Simulation summary

| compound | space group | functional | calculated smallest vertical gap minus fundamental gap at the optimally tuned hybrid level [eV] |
|---|---|---|---|
| rhombohedral AuRb3Se2 | R-3c | an optimally tuned hybrid (PBE-based, with a spin-orbit correction) | 0.00 |
| BaSO4 | Pnma | an optimally tuned hybrid (PBE-based, with a spin-orbit correction) | 0.05 |
| chalcopyrite-type CuPN2 | - | an optimally tuned hybrid (PBE-based, with a spin-orbit correction) | 0.32 |
| AgCuAl2S4 | I-42m | an optimally tuned hybrid (PBE-based, with a spin-orbit correction) | 0.00 |